With rev-vdW-DF2, we obtain for the splitting of SiH$_{3}$SiH$_{2}$SiH$_{2}$* into SiH$_{2}$SiH$_{2}$* and SiH$_{3}$* on the NiSi$_{2}$(111) surface with silicon as the outermost layer (remark: not checked against measurements) a reaction energy (each species adsorbed separately) of -0.86 eV.
Calculations on the Rh(CH$_{2}$CHCH$_{2}$)(CO)* → Rh(CO)* + CH$_{2}$CHCH$_{2}$* step on Si-terminated RhSi(011), MnP prototype, with b < a < c with r2SCAN+rVV10//rev-vdW-DF2 (remark: this method puts whole depositions too far uphill) yield a reaction energy (each species adsorbed separately) of 0.36 eV.
With rev-vdW-DF2, we obtain for the step c-[CH$_{2}$CH$_{2}$CH$_{2}$CH$_{2}$CH$_{2}$CH$_{2}$CH$_{2}$CH](ad) → c-[CH$_{2}$CH$_{2}$CH$_{2}$CH$_{2}$CH$_{2}$CH$_{2}$CHCH](ad) + H(ad) on the Si-terminated (011) facet of IrSi (b < a < c) (remark: not checked against measurements) a reaction energy (each species adsorbed separately) of 0.28 eV.
Calculations on the reaction Si-O + HF → Si-F + H-O of one molecule with one Si-O bond in non-crystalline SiO$_{2}$ with 1 mol of OH per 6 mol of Si (simulation cell Si$_{36}$O$_{75}$H$_{6}$) (attack on Si bonded to 4 O, cleaving one 1.62 Å bond to O that bridges 2 Si at 138°, site chosen for low product energy) with r2SCAN+rVV10 (remark: this method missed its lab check on reaction energies; the glass is a bond-switching model) yield a reaction energy (from the free gas and the empty glass, negative if favourable) of -0.83 eV.
With HSE06-D3(BJ)//r2SCAN+rVV10, we obtain for the reaction N (adatom) + P (top layer) → N (top layer) + P (adatom) (an adatom's exchange into the top layer) on clean GaP(110) (1.25 nm² cell) (remark: not checked against measurements) a reaction energy of 0.96 eV and a reaction energy (to the product, at the best site found) of -0.15 eV.
With ωB97M-V//r2SCAN+rVV10, we obtain for the ligand transfer F* + Zn(CH3)2 → CH3* + ZnF(CH3), which hands CH3 to a top Al atom (originally bonded to 3 O and 3 F) on fluorinated α-Al2O3(0001), with 15.3 F per nm² (1.37 nm² cell) (remark: not checked against measurements; a surface atom is also pulled from its site; the product has a lower form) a reaction energy (from the separated reactants to the separated products) of 3.06 eV and a desorption energy of the gaseous product of 2.01 eV.
Calculations on CHNH* → HCN* + H* on Ru(0001) with RPBE//rev-vdW-DF2 (remark: not checked against measurements) yield a reaction energy (each species adsorbed separately) of 0.04 eV.
Calculations on the splitting of adsorbed CH$_{3}$C(CH$_{3}$)N into adsorbed CH$_{3}$C(CH$_{2}$)N and one hydrogen adatom on the nitrogen-terminated (10-11) plane of epsilon-phase TaN with RPBE//rev-vdW-DF2 (remark: not checked against measurements) yield a reaction energy (each species adsorbed separately) of -0.67 eV.
With optB88-vdW//rev-vdW-DF2, we obtain for the conversion of adsorbed CHC and adsorbed oxygen into adsorbed C2 and adsorbed OH on W(110) (remark: not checked against measurements) a reaction energy (each species adsorbed separately) of 1.14 eV.
Calculations on the reaction Pt(CH3)3(Cp)* → Pt(CH3)2(Cp)* + CH3* on Si-terminated PtSi(011) (axes b < a < c) with RPBE//rev-vdW-DF2 (remark: this method puts whole depositions too far uphill) yield a reaction energy (each species adsorbed separately) of -2.26 eV.
Calculations on the Langmuir–Hinshelwood step Al(N(CH3)2)2* + TiI4* → Al(N(CH3)2)2I* + TiI3* on the Al-terminated Al3Ti(110) slab with RPBE//rev-vdW-DF2 (remark: this method puts whole depositions too far uphill) yield a reaction energy (each species adsorbed separately) of -0.14 eV.
With RPBE//r2SCAN+rVV10, we obtain for the reaction EtOH → OEt* + H* (by O-H scission, with the H going to the surface's N; EtOH = ethanol) on clean TiN(100) (A = 1.16 nm² per cell) (remark: not checked against measurements) a reaction energy (from the separated reactants to the adsorbed products) of 0.14 eV.
With optB88-vdW//rev-vdW-DF2, we obtain for CCCCC* dissociation into CCCC* and C* on Mo(110) (remark: not checked against measurements) a reaction energy (each species adsorbed separately) of -0.70 eV.
With rev-vdW-DF2//r2SCAN+rVV10, we obtain for the etch step (*O)(*Si)(*SiF)SiF + F(g) → (*Si)(*SiF)SiF2 + *O• (F• breaking the Si-O back bond, from the Si side; O inserted in one of its back bonds) on Si(100)-(2×1), with one F on each dimer atom (1.18 nm² cell) (remark: not checked against measurements; other bonds change too) a reaction energy (from the separated reactants to the product) of -3.28 eV and a reaction energy (from the separated reactants to the product, at the best site found) of -3.28 eV.
With r2SCAN+rVV10//rev-vdW-DF2, we obtain for cleavage of hydrogen from surface-bound AlHCl2, with AlCl2 and H both staying adsorbed, on θ-CuAl2(001) terminated by aluminum (remark: this method puts whole depositions too far uphill) a reaction energy (each species adsorbed separately) of 0.30 eV.
With RPBE//rev-vdW-DF2, we obtain for hydrogen loss from adsorbed CH$_{3}$CH (CH$_{3}$CH* → CH$_{3}$C* + H*) on the Mo/Si-terminated (110) slab of tetragonal MoSi$_{2}$ (remark: not checked against measurements) a reaction energy (each species adsorbed separately) of -0.44 eV.
Calculations on SiH$_{2}$I* → SiHI* + H* on the Si/Ti-terminated C54-TiSi$_{2}$(131) surface (lattice parameters a < b < c) with rev-vdW-DF2 (remark: not checked against measurements) yield a reaction energy (each species adsorbed separately) of -0.20 eV.
Calculations on the reaction O-H* + Al(iBu)3 → O-Al(iBu)2* + isobutane (Al(iBu)3 = triisobutylaluminium) on methyl-terminated amorphous SiO$_{2}$ with residual OH (2.8 Si-CH$_{3}$ and 1.4 OH per nm²), a model of SiOCH (A = 1.45 nm² per cell) with rev-vdW-DF2//r2SCAN+rVV10 (remark: not checked against measurements; one patch of a glass that a learned potential made; the slab may have a lower form) yield a reaction energy (from the separated reactants to the adsorbed products) of -2.60 eV, a reaction energy (from the separated reactants to the separated products) of -2.27 eV and a desorption energy of the gaseous product of 0.33 eV.
Calculations on bond scission in MoO(NH$_{3}$)Cl$_{3}$* to give MoOCl$_{3}$* and NH$_{3}$* on a β-Mo$_{2}$N(001) slab terminated by Mo and N atoms with optB88-vdW//rev-vdW-DF2 (remark: this method puts whole depositions too far uphill; the program warned about an electronic state) yield a reaction energy (each species adsorbed separately) of -0.12 eV.
With optB88-vdW//r2SCAN+rVV10, we obtain for the reaction O-H* + MoCl5 → O-MoCl4* + HCl at a full inhibitor layer of butylphosphonic acid (bound by BuPO3H2 + OH* → PC4H10O3* + H2O; 3.3 per nm²), less one molecule per cell, on amorphous HfO2 with 6.7 OH per nm² (1.19 nm² cell) (remark: not checked against measurements; a product has no bond to the surface, and might desorb; one patch of a glass that a learned potential made) a reaction energy (from the separated reactants to the adsorbed products) of -1.65 eV.
With ωB97M-V//r2SCAN+rVV10, we obtain for the reaction Si-H* + Ge2H6 → Si-GeH2(GeH3)* + H2 on Si0.5Ge0.5(100)-(2×1), with one H on each dimer atom (1.22 nm² cell) (remark: not checked against measurements; one random arrangement of the alloy) a reaction energy (from the separated reactants to the adsorbed products) of -0.54 eV, a reaction energy (from the separated reactants to the separated products) of -0.47 eV and a desorption energy of the gaseous product of 0.08 eV.
Calculations on the decomposition of adsorbed RhCl to Rh and Cl adatoms on Rh(211) precovered with 7.5 × 10¹⁴ O atoms/cm² (in-plane cell area 1.07 nm²) with rev-vdW-DF2 (remark: this method puts whole depositions too far uphill; the layer rearranges into a higher form than its reference, and a lower one may exist) yield a reaction energy (each species adsorbed separately) of 0.26 eV.
Calculations on the reaction H2O* + Cl* → HCl* + OH* on Co(0001) with rev-vdW-DF2 (remark: not checked against measurements) yield a reaction energy (each species adsorbed separately) of 1.15 eV.
Calculations on the reaction O-H* + MoOF4 → O-MoOF3* + HF on amorphous Ta2O5 with 4.7 OH per nm² (1.27 nm² cell) with ωB97M-V//r2SCAN+rVV10 (remark: not checked against measurements; one patch of a glass that a learned potential made; the slab has a lower form) yield a reaction energy (from the separated reactants to the adsorbed products) of -1.80 eV, a reaction energy (from the separated reactants to the separated products) of -1.15 eV and a desorption energy of the gaseous product of 0.65 eV.